First-principles data

crystal; space group; system; functional; remark; relative enthalpy ΔH vs. the I-43d polymorph [meV per atom]
β-Si3N4; P63/m, #176; P = 4 GPa, initial space group P63/m; rSCAN; doubtful: it includes the strain energy of another functional's geometry; -79.16